First-principles data

wurtzite GaN in P63mc, Fe on Ga's site next to In on Ga's site, charge 0, spin 5/2, about Cs symmetry, nucleus: Ga with 4 N at 1.94 to 1.95 Å, 3.17 Å from the atom with the most spin, mean of 2 alike | PBEsol on HSE06 geometries (remark: the isotropic part lacks core polarization) | gallium-69 contact hyperfine constant: 9.74 MHz | ⁶⁹Ga anisotropic hyperfine parameter b (A∥ = a + 2b): 1.15 MHz
reaction HfNI* + H* → HfN* + HI* on Hf/N-terminated HfN(100) | r2SCAN+rVV10//rev-vdW-DF2 (remark: the same calculation in rev-vdW-DF2 missed its lab check; freeing the products takes more than this barrier; the path's real top is probably higher; only an estimate, as no saddle converged; a reactant or product has no intact minimum) | ΔE‡ from the separately adsorbed reactants: 2.92 eV
(0001) face of beta-Si3N4 carrying 6.0 NH2 sites and 6.0 NH sites per nm², loss peak (mostly the N-H stretch of hydrogen-bonded NH2 bonded to Hf and Si; the lower in wavenumber of 2 such) in the infrared difference spectrum (after less before, reacting groups only, field normal to the surface, 20 cm-1 line width) of the step N-H* + N-Hf(NH2)3* → (N)2Hf(NH2)2* + NH3 (earlier: HfCl4 binds at N-H and loses Cl as HCl, then NH3 replaces the grafted group's Cl with NH2, releasing HCl (three times)), cell covering 1.5 square nanometres | r2SCAN+rVV10 (remark: such values missed their lab check in r2SCAN+rVV10; the product may have lower forms) | harmonic frequency ω: 3262 cm^-1
monoclinic ZrO2 in P2_1/c, #14, complex of Zr-site Ta and H at an interstitial site, lowest-energy structure taken separately for each charge | r2SCAN (remark: the pair may not be bound; not checked against measurements) | algebraically smallest eigenvalue of Pij, the elastic dipole tensor, in the +2 charge state with EF at the valence-band edge (positive if the crystal expands): -10.2 eV | middle eigenvalue of the elastic dipole tensor, charge state +2, EF at the valence band maximum (positive for lattice expansion): -2.9 eV | largest principal elastic dipole component, q = +2, Fermi level referenced to and set at the VBM (positive sign for lattice dilation): 0.9 eV
α-cristobalite SiO2(101) with 4.9 single silanols per nm², band of the antisymmetric C-H stretch of CH3 bonded to Si (6 modes per cell) at the reacting site before the step O-SiMe3* + ZrCl4 → O-ZrCl3* + SiMe3Cl (earlier: SiMe3(NMe2) binds at O-H and loses NMe2 as HNMe2), 1.6 nm² cell | r2SCAN+rVV10 (remark: such values missed their lab check in r2SCAN+rVV10) | intensity-weighted band centre (harmonic): 3094 cm^-1 | Morse-corrected vibrational frequency: 2968 cm^-1 | ν̃_harm with H replaced by ²H: 2288 cm^-1
monoclinic HfO2, complex of Hf-site Nb and Hf-site Si, net magnetization 1 μB (q = +2), 0 μB (q = +1) | HSE06 (remark: the same atoms are lower as another defect; such energies were too low in their lab check) | vertical luminescence energy for conduction-band electron capture, initial defect charge +2: 3.70 eV
Ni3Si in Pm-3m, interstitial Al | RPBE on r2SCAN geometries (remark: not checked against measurements; a lower, disordered structure isn't counted; it pushes an atom of Ni off its site) | E_sol(Al) vs. bulk Al: 2.49 eV
O vacancy with added NH near the interface of amorphous Al2O3 on amorphous SiO2, distance from interface 1 into the amorphous Al2O3: 1.2 Å | HSE06 (remark: one site in one model; a nearby site is lower; a lower state of another sort isn't counted; includes a wider rearrangement of the stack; a lower structure may be missing; the passivant doesn't stay bonded at the defect; the defect moves or rebonds away from this site; an unsure charge correction; not checked against measurements) | binding energy of NH relative to the isolated radical (Fermi energy at the a-Al2O3 valence-band maximum, positive if favourable): 2.43 eV
the reaction Rh(Me-amd)(CO)2* → Rh(Me-amd)(CO)* + CO* on Rh(111) precovered with 7.6 CO per nm², 1.57 nm² cell, Me-amd: N,N'-dimethylacetamidinate | optB88-vdW//rev-vdW-DF2 (remark: the same calculation in rev-vdW-DF2 missed its lab check on clean surfaces' barriers; any barrier to entering the layer is left out; the top lies below the separated reactants or products) | ETS − E(gas-phase reactant): -2.63 eV
interstitial B atom near the interface of a Si4O5N2 layer on Si(001), 0.5 Å into the amorphous Si4O5N2 from interface 2, bonded to 1 O + 2 Si at charge +1, bonded to 1 N + 1 O + 1 Si at charge -1 | TASK (remark: one site in one model; includes a wider rearrangement of the stack; its depth differs with its charge; the same calculation in HSE06 missed its lab check) | spacing of the (q/q−1) and (q+1/q) charge transition levels, U_eff = ε(q/q−1) − ε(q+1/q), at q = 0: -0.36 eV
amorphous InGaZnO4 (a-InGaZnO4), O atom (bonded to 1 Ga and 2 Zn; to 1 In, 1 Ga and 2 Zn without the defect; 3.21 Å from the defect) at interstitial H (charge -1; as a hydroxyl; nearest metals Ga at 2.6 Å, Ga at 2.7 Å, In at 2.9 Å, Ga at 3.0 Å and Ga at 3.4 Å) | LAK on r2SCAN geometries (remark: such values missed their lab check; a learned potential made the glass; metals trap two of the electrons, and in HSE06 such forms are almost never as stable as charge +1; includes a lasting rearrangement of the glass) | electric quadrupole coupling constant C_Q of the O-17 nucleus: -4.28 MHz
a-InGaZnO (In:Ga:Zn = 2:1:3), O atom (of those within 4 Å) whose 1s level changes most at an O vacancy (charge 0) | r2SCAN with a full core hole (remark: such values missed their lab check; a learned potential made the glass; some sites may ionize in a larger cell; some sites include a lasting rearrangement of the glass) | ΔE_onset at the O K absorption edge (same atom, with defect minus without), mean over the 3 sites with 2 In + 1 Ga coordination: -0.24 eV | ΔE_onset at the O K absorption edge (same atom, with defect minus without), mean over the 4 sites with 2 In + 2 Zn coordination: -0.56 eV | site-matched ΔE0 of the O K edge onset relative to the pristine host, averaged over 5 sites bonded to 1 In, 1 Ga and 2 Zn: -0.18 eV | defect-induced shift of the O K-edge XANES centroid for the same atom (mean of 27 sites): -0.08 eV | defect-induced shift of the O K-edge XAS centroid for the same atom (lowest of 27 sites): -0.46 eV | maximum signed shift among 27 sites of the O K-edge NEXAFS centroid from that of the same atom in the defect-free cell: 0.13 eV
wurtzite ZnO, Zn-site Al, charge +1, C3v symmetry, local vibrational mode: the 4th highest of 5, 2-fold degenerate, in a phonon gap | r2SCAN | mode kinetic energy fraction on the defect Al: 0.29 | proportion of the vibrational mode's kinetic energy carried by an O neighbour 1.79 Å away from the Al of the defect (greatest share of 4 such neighbours): 0.11 | KE(O)/KE(mode) for O at 1.79 Å from defect Al (2nd highest ratio of 4 such atoms): 0.10 | kinetic energy distribution (KED) fraction for the 3rd most contributing of 4 O atoms located 1.79 Å from the defect Al: 0.10 | 4th largest fractional contribution to the kinetic energy of the mode among the 4 oxygen atoms 1.79 Å from the defect's aluminum atom: 0.05 | squared amplitude of the normalised mass-weighted eigenvector on a nearby Zn atom (highest value among 4 such atoms): 0.04
bare θ-TaN(0001), ending in Ta, Si atom (in C4H12NSi; bonded to N and 2 C, and to 2 Ta of the surface) of reacted SiMe2(NMe2)2 (split into C4H12NSi (on Ta) and C2H6N (on Ta)), adsorption density 1.12 nm⁻² | r2SCAN ΔSCF on r2SCAN+rVV10 geometries (remark: its lab check passed, but had no case like this; the surface is metastable, as it has a lower form; other products may be lower) | Si 2p3/2 BE (vs. EF, one-point calibration to experiment): 100.20 eV
rutile SnO2 in P4_2/mnm, #136, Sn-site Nb, net charge +1 e | HSE06 (partly with r2SCAN force constants) + T-matrix (remark: not checked against measurements; the defect's scattering is probably a little low; a charged defect's resonance can depend on the cell's size; the change in the bonds probably reaches beyond the atoms calculated) | lowest resonant phonon-scattering frequency, sharp or broad, from the scattering phase shifts: 2.7 THz
bare Pt(111), intact adsorbed Mo(CO)6, coverage 0.94 per nm² | r2SCAN on r2SCAN+rVV10 geometries (remark: at best metastable, as a reacted form is lower) | WF after adsorption: 5.72 eV
alpha-Al2O3, complex of Al-site C and Al-site La, charge 0, spin 1/2, about C1 symmetry, nucleus: O with 1 C at 1.34 Å and 2 Al at 1.90 to 2.05 Å, 1.34 Å from the atom with the most spin | DD-PBE0 on HSE06 geometries | isotropic hyperfine interaction with the oxygen-17 nucleus: -36.7 MHz | ¹⁷O dipolar hyperfine coupling T (A∥ = a_iso + 2T): -13.5 MHz | ¹⁷O CQ: -8.15 MHz | integrated spin magnetization in the atom's Voronoi volume: 0.068 electrons
4H-SiC, complex of Si-site Ga and a C vacancy, 4H stacking, q = +1, on lattice sites C (4 × Si, d = 1.89 Å) and Si (4 × C, d = 1.89–1.90 Å) | r2SCAN (remark: the vacancy's electrons may be shared out unevenly) | avg. Bader charge (3 C sites, 2.4 Å from defect center): -2.50 e | 2-atom average QTAIM charge for the lower-valued of 2 kinds of Si site 2.5 Å from the defect centre: 2.19 e | Si QTAIM charge (single atom, 2.5 Å from the defect centre, higher-valued of 2 site types there): 2.32 e | avg. Bader charge (4 C sites, 3.2 Å from defect center): -2.74 e | avg. Bader charge (2 Si sites, 3.7 Å from defect center): 2.78 e | avg. Bader charge (2 Si sites, 3.9 Å from defect center): 2.77 e
the aqueous cleavage of the Si-Si bond of Si(OH)3-SiF3 (a cluster model of silicon) by HF2⁻, 3 further explicit waters, etchant at 1 mol/L, associative path | r2SCAN-D4/SMD//B3LYP-D4 (remark: this method missed its lab check) | Gibbs free energy of activation ΔG‡ at 25 °C for the greatest climb from the reactants or any previously reached minimum: 28.4 kJ/mol | log10(k_Eyring/s⁻¹) per bond at 25 °C with 1 mol/L etchant: 7.8
originally bare ZrN(100) in which 1.2 N per nm² were replaced by 2 O apiece, removal of one surface atom as Zr(g), simulation cell with a 0.84 nm² cross-section parallel to the surface | r2SCAN+rVV10 (remark: not checked against measurements; an upper bound) | lowest removal energy found among the sites, with any ligands supplied by the surface: 8.18 eV
wurtzite GaN with Cr on 8.33% of the cation sites, stress-free, one quasi-random Ga44Cr4N48 cell, lowest unconstrained path found for polarization reversal in 48 formula units | HSE06 on r2SCAN+rVV10 geometries (remark: not checked against measurements) | ferroelectric switching barrier: 98.1 meV per formula unit
an O vacancy with added 2 F near the interface of amorphous HfO2 on amorphous SiO2, 0.8 Å into the amorphous SiO2 from interface 1 | r2SCAN (remark: one site in one model; not checked against measurements) | BE (positive if bound) vs. 2 separate interstitial F 4.8 Å into a-SiO2, EF at the a-HfO2 gap centre: 4.13 eV | F binding energy, positive when bound, referenced to 2 separate F_i 4.8 Å into a-SiO2, EF at the CBM of a-HfO2: -0.31 eV
initially bare rutile GeO2(110), after replacing 1.9 O per nm² by S, simulation cell with a 1.07 nm² cross-section parallel to the surface | r2SCAN+rVV10 (remark: sensitive to the slab's thickness) | vacuum potential energy step change from the unmodified surface, relative to the deep-slab potential: -0.03 eV
a-InGaZnO (In:Ga:Zn = 3:2:1), O atom (of a hydroxyl; neighbours Zn at 2.03 Å (which has 4 O), In at 2.23 Å (5 O), In at 2.24 Å (6 O); H at 0.969 Å; 0.97 Å from the defect) at interstitial H (charge +1; as a hydroxyl; nearest metals Zn at 2.3 Å, In at 2.4 Å, In at 2.6 Å, In at 2.7 Å and In at 3.5 Å) | r2SCAN (remark: not checked against measurements; a learned potential made the glass; without the cell's charged background, about 0.2 eV higher per unit of positive charge; with the core hole its sign may differ) | initial-state contribution to the O 1s binding energy shift from the average over O atoms in the defect-free film: 0.88 eV | O 1s binding energy shift without final-state effects, relative to the same atom in the absence of the defect: 1.68 eV